Simulation summary

Q: What does PET-MAD-S 1.6 (machine-learned potential) give for the (11-20) surface of TaWMo4Al2 (R-3m) (8.9 Å film)?
A: The specific surface energy is 2.52 J m⁻².

Q: What does PET-OMAD-S (machine-learned potential) give for the (100) surface of monoclinic InBiS2 (P2_1/m, monoclinic) (12.5 Å film)?
A: The specific surface energy is 0.22 J m⁻².

Task: estimate the r2SCAN meta-GGA result for the (100) surface of orthorhombic Sr2PbGe2 (Cmmm, orthorhombic) (6.0 Å film).
Answer: specific surface energy 0.79 J m⁻²

Q: What does DFT (PBEsol) give for the (010) surface of pyrite-type PdSe2 (12.0 Å film)?
A: The specific surface energy is 0.36 J m⁻².

Q: What does r2SCAN meta-GGA give for the (100) surface of tetragonal CsSrCl3 (P4/mbm, tetragonal) (3.9 Å film)?
A: The specific surface energy is 0.29 J m⁻².

Q: What does HISS give for the (11-20) surface of rhombohedral AgCuF6 (R-3, rhombohedral) (7.9 Å film) (remark: doubtful: it includes the strain energy of another functional's geometry)?
A: The specific surface energy is 0.66 J m⁻².

Task: estimate the DFT (PBEsol) result for the (101) surface of tetragonal Nb5S4 (I4/m, tetragonal) (6.2 Å film).
Answer: specific surface energy 1.67 J m⁻²

Q: What does MACE-MPA-0 (machine-learned potential) give for the (100) surface of tetragonal ZrTiCu (P4/nmm, tetragonal) (7.6 Å film)?
A: The specific surface energy is 1.77 J m⁻².

Task: estimate the r²SCAN+SOC result for the (001) surface of tetragonal RuGeSi (P4/nmm, tetragonal) (5.4 Å film).
Answer: specific surface energy 1.20 J m⁻²

Task: estimate the DFT-LDA result for the (010) surface of monoclinic CdZn2S3 (Cc, monoclinic) (17.6 Å film) (remark: doubtful: it includes the strain energy of another functional's geometry).
Answer: specific surface energy 0.59 J m⁻²

Q: What does r²SCAN+rVV10 give for the (001) surface of cubic V (Im-3m, cubic) (8.9 Å film) (remark: doubtful: it includes the strain energy of another functional's geometry)?
A: The specific surface energy is 2.83 J m⁻².
Measurements on V (bcc, Im-3m) find a mean surface energy of 2.5 J/m².

Task: estimate the HSE12s result for the (100) surface of Nb4VGe3 (I4/mcm) (10.0 Å film) (remark: doubtful: it includes the strain energy of another functional's geometry).
Answer: specific surface energy 2.71 J m⁻²

Q: What does r²SCAN+SOC give for the (001) surface of monoclinic Au4Ag3In2 (C2/m, monoclinic) (8.4 Å film)?
A: The specific surface energy is 1.00 J m⁻².

Q: What does PET-MAD-S 1.6 (machine-learned potential) give for the (010) surface of monoclinic BaScAuSe3 (P2_1/m, monoclinic) (4.1 Å film)?
A: The specific surface energy is 0.45 J m⁻².

Task: estimate the MACE-MPA-0 (machine-learned potential) result for the (100) surface of tetragonal TiCo4Ge6 (I-42m, tetragonal) (9.1 Å film).
Answer: specific surface energy 1.60 J m⁻²

Task: estimate the r2SCAN meta-GGA result for the (11-20) surface of Zr3TaC2N2 (R-3m) (8.0 Å film).
Answer: specific surface energy 3.15 J m⁻²

Task: estimate the DFT (PBEsol) result for the (11-20) surface of rhombohedral Ba2AuCu (R3m, rhombohedral) (11.4 Å film).
Answer: specific surface energy 0.58 J m⁻²

Q: What does r²SCAN+SOC give for the (101) surface of tetragonal Nb3B2 (P4/mbm, tetragonal) (7.2 Å film) (remark: doubtful: it includes the strain energy of another functional's geometry)?
A: The specific surface energy is 3.43 J m⁻².

Task: estimate the DFT (PBEsol) result for the (010) surface of orthorhombic SrAg2GeS4 (Pmn2_1, orthorhombic) (13.0 Å film).
Answer: specific surface energy 0.21 J m⁻²

Task: estimate the GAM result for the (100) surface of Ti2TaW2Mo4 (C2/m) (19.1 Å film) (remark: doubtful: it includes the strain energy of another functional's geometry).
Answer: specific surface energy 3.67 J m⁻²

Task: estimate the r2SCAN meta-GGA result for the (11-20) surface of trigonal TlCdCrCl6 (P312, trigonal) (13.0 Å film).
Answer: specific surface energy 0.27 J m⁻²

Task: estimate the r2SCAN meta-GGA result for the (110) surface of cubic TiTaNbIr (F-43m, cubic) (8.9 Å film).
Answer: specific surface energy 2.53 J m⁻²

Q: What does SevenNet-l3i5 (machine-learned potential) give for the (10-10) surface of hexagonal CaZnGe (P-62m, hexagonal) (17.9 Å film)?
A: The specific surface energy is 0.77 J m⁻².

Q: What does HSE03 give for the (101) surface of tetragonal Hf2Ni2Sn (P4_2/mnm, tetragonal) (9.7 Å film) (remark: doubtful: it includes the strain energy of another functional's geometry)?
A: The specific surface energy is 1.77 J m⁻².